Computed values

Calculations on Ba3Sb4 (space group Fdd2) with r2SCAN+rVV10 yield a bulk modulus of 31 GPa.